DFT results

Calculations on a neutral Se-on-Ge antisite defect (Se_Ge) in a sheet of GeSb2Se4 (28-atom cell) with rev-vdW-DF2 (remark: doubtful) yield a VBM depth below vacuum of 4.89 eV. With DFT (PBEsol), we obtain for NiAs-type PtSn [P63/mmc] a near-Fermi-level density of states (DOS, window half-width ≈ 0.4 eV) of 0.378 states/eV per atom. Calculations on a (1 0 0)-oriented In5N2P2As surface [I-4m2] (5.9 Å film) with DFT (PBEsol) (remark: doubtful: the gap is so narrow that the bands may be crossed or inverted) yield a calculated minimum vertical band gap of 0.048 eV. With DFT-LDA, we obtain for an isolated sheet of TiOCl [Pmmn] (2 layers) a near-Fermi-level density of states (DOS, window half-width ≈ 0.2 eV) of 0.505 states/eV per atom. Calculations on neutral N in an interstitial position (N_i) in fluorite-type CoSi2 [Fm-3m] (24-atom cell) with DFT (PBEsol) yield a largest displacement magnitude among host-lattice atoms of 0.338 Å. With DFT (PBE), we obtain for a (1 1 1)-oriented face-centered cubic Pd surface (13.7 Å film) a near-Fermi-level density of states (DOS, window half-width ≈ 0.2 eV) of 2.312 states/eV per atom. Calculations on the (100) surface of KLaPdO3 [C2/m] (13.0 Å film) with PBE0@PBE yield a VBM depth below vacuum of 4.60 eV. With DFT (PBE), we obtain for a neutral Al-on-Ga antisite defect (Al_Ga) in AlGa2As3 [I-4m2] (54-atom cell) an average displacement of first-nearest-neighbor atoms away from the defect site of -0.012 Å and a largest displacement magnitude among host-lattice atoms of 0.013 Å.